Simulation summary

| Compound | Symmetry | Case | Theory | Remark | Result |
|---|---|---|---|---|---|
| Na2HfI6 | R-3, rhombohedral | atomically thin sheet, 3 layers | r2SCAN | - | conduction band minimum below the vacuum level 4.0 eV |
| TiSn3S5Se3 | P1, triclinic | V_S^× (site 5 of 5), 24-atom cell | HISS | - | DOS near EF (about ±0.4 eV) 0.098 states/eV per atom |
| GaAl4P2As3 | I-4m2 | neutral Ga-on-Al antisite (next to 2 As and 2 P), 50-atom cell, from the pure elements | PET-OMat-S+D3(BJ) (machine-learned potential) | - | formation energy E_f 0.3 eV |
| AlNbC2 | R-3m, rhombohedral | - | PBEsol | - | atomic volume 10 Å^3/atom |
| V4Pt5Au | P4/mmm, tetragonal | (110) face, 7.6 Å film | PET-OMat-S (machine-learned potential) | - | E_surf 2.3 J/m² |
| Zr6AgIn | Pm-3, cubic | Mg_In, 1 in 4 | HSE06 | - | substitution energy 1.6 eV |
| NbSn3S8 | C2/m, monoclinic | atomically thin sheet, 1 layer | PET-MAD-S 1.6 (machine-learned potential) | doubtful: it includes the strain energy of another functional's geometry | ΔHf -0.6 eV atom⁻¹ |
| CaCuSn | P4/nmm, tetragonal | (100) face, 4.4 Å film | HSE06 | doubtful: it includes the strain energy of another functional's geometry | E_surf 0.8 J/m² |
| MgPbSnSe3 | P3m1, trigonal | (11-20) face, 8.3 Å film | LDA | - | conduction band minimum below the vacuum level 3.6 eV |
| Y3Cu9ZnGa5 | C2/c, monoclinic | far pair | PET-OMat-S (machine-learned potential) | - | pair interaction energy E_int (negative values indicate attraction) -0.013 eV |
| Au2Ag7Sn3 | Amm2 | Hg substituting for Au, 1 in 6 | HISS | doubtful | DOS near EF (about ±0.4 eV) 0.267 states/eV per atom |
| Sr2NiZn2P3 | P63/mmc, hexagonal | Cu_Zn, 1 in 12 | PBEsol | doubtful | largest on-site spin moment 0.006 Bohr magnetons; spin polarization near the Fermi level -2.09 % |
| YRe4Si2 | P42/mnm, tetragonal | - | rev-vdW-DF2 | - | DOS near EF (about ±0.4 eV) 0.475 states/eV per atom |
| Ta2W2MoRu5 | P2/m | neutral Ru vacancy (next to 2 Mo, 5 Ru, 2 Ta and 4 W), 30-atom cell, from the pure elements | HSE06 | doubtful: it includes the strain energy of another functional's geometry | formation energy E_f 2.9 eV |
| NbO2I | - | Br_I in a sheet, 25% Br | HSE06 | - | computed largest gap near EF 1.920 eV; computed highest occupied to lowest unoccupied eigenvalue gap 1.920 eV |
| L12 TiPt3 | - | Rh_Pt, 1 in 24 | HSE06 | - | DOS near EF (about ±0.4 eV) 0.253 states/eV per atom |